Computed values

LAK run on HfZr₂TiO₈ (space group No. 21), biaxially strained by +3% in the (001) plane (remark: doubtful) finished: hole effective mass m_h* harmonically averaged over directions = 3.203 mₑ
PBE+rVV10L run on WMoTe₄, free-standing 2D crystal, under an in-plane biaxial strain of +1.2% finished: hole effective mass m_h* harmonically averaged over directions = 0.514 mₑ
r2SCAN+D3(BJ)-ATM run on Sc₇InN₈ (space group No. 12), +1% biaxial strain parallel to (010), zero out-of-plane strain finished: hole effective mass m_h* harmonically averaged over directions = 0.414 mₑ, ΔE vs. the undeformed cell = 3.722 meV per atom, half-trace of the in-plane stress tensor (compression negative) = 5.106 GPa
LDA run on ceria (cerium dioxide), biaxially strained by -1% in the (111) plane (remark: doubtful) finished: hole effective mass m_h* harmonically averaged over directions = 1.325 mₑ
PBE run on GeSiO4 (space group P21/c), +1% uniaxial strain along [001] finished: hole effective mass m_h* harmonically averaged over directions = 1.344 mₑ, ΔE vs. the undeformed cell = 0.741 meV per atom, σ_uniaxial (tensile > 0) = 3.008 GPa
PBEsol run on Zn₂SnGeO₆ (space group No. 146), +1.6% biaxial strain parallel to (0001), zero out-of-plane strain (remark: doubtful) finished: hole effective mass m_h* harmonically averaged over directions = 3.237 mₑ
PBEsol run on Ba₂BiTaO₆ (space group No. 148), +1% uniaxial strain parallel to [0001] (remark: doubtful) finished: hole effective mass m_h* harmonically averaged over directions = 0.400 mₑ
PBEsol run on m-hafnia (remark: doubtful) finished: hole effective mass m_h* harmonically averaged over directions = 2.541 mₑ
PBEsol run on MgZnSSe (space group No. 156) finished: hole effective mass m_h* harmonically averaged over directions = 0.395 mₑ
LAK run on Sn5MgO6 (space group P4mm), +1.6% biaxial strain in the (001) plane finished: hole effective mass m_h* harmonically averaged over directions = 1.502 mₑ
r2SCAN run on Na2Nb2O3S3 (space group R3) finished: hole effective mass m_h* harmonically averaged over directions = 0.887 mₑ
PBE run on ZrSiC2 (space group R3m) finished: hole effective mass m_h* harmonically averaged over directions = 0.771 mₑ
LDA run on BeBi₃PS₄ (space group No. 215) finished: hole effective mass m_h* harmonically averaged over directions = 0.147 mₑ
GFN1-xTB (tight binding) run on alpha-silicon nitride, biaxially strained by +1.5% in the (0001) plane finished: hole effective mass m_h* harmonically averaged over directions = 2.514 mₑ
PBE run on HfTi₂Ni₃Sn₃ (space group No. 44), [001] axis strained by +1.6%, remaining dimensions unchanged finished: hole effective mass m_h* harmonically averaged over directions = 0.814 mₑ, ΔE vs. the undeformed cell = 2.919 meV per atom, σ_uniaxial (tensile > 0) = 3.376 GPa
PBE+D3(BJ) run on Ga₂SeS (space group No. 186) finished: hole effective mass m_h* harmonically averaged over directions = 0.320 mₑ
r2SCAN run on SrAlSnH (space group No. 156) finished: hole effective mass m_h* harmonically averaged over directions = 0.192 mₑ, G_Hill = 34.41 GPa, Hill Young's modulus E_H = 82.20 GPa, elastic tensor component C11 = 118.7 GPa, elastic tensor component C12 = 31.27 GPa
LDA run on CaSnO2 (space group P4mm) finished: hole effective mass m_h* harmonically averaged over directions = 1.046 mₑ
revPBE run on CsBr (space group Fm-3m), on the lattice of CsCl (remark: doubtful) finished: hole effective mass m_h* harmonically averaged over directions = 1.611 mₑ
rVV10 run on ZrSn3Se8 (space group P-3m1), +1.5% biaxial strain in the (0001) plane, other dimensions held (remark: doubtful: the gap is so narrow that the bands may be inverted) finished: hole effective mass m_h* harmonically averaged over directions = 0.479 mₑ
PBE run on Mg₂NF (space group No. 164) (remark: doubtful: the gap is so narrow that the bands may be inverted) finished: hole effective mass m_h* harmonically averaged over directions = 0.319 mₑ
r2SCAN run on Ba₃Ti₂SnO₉ (space group No. 65) (remark: doubtful) finished: hole effective mass m_h* harmonically averaged over directions = 1.300 mₑ
LDA run on Ge₂Bi₂Te₅ (space group No. 8), biaxially strained by +2% in the (010) plane (remark: doubtful: the gap is so narrow that the bands may be inverted) finished: hole effective mass m_h* harmonically averaged over directions = 0.308 mₑ
PBEsol run on BaCaTi₂O₆ (space group No. 123), biaxially strained by +0.75% in the (001) plane (remark: doubtful) finished: hole effective mass m_h* harmonically averaged over directions = 1.148 mₑ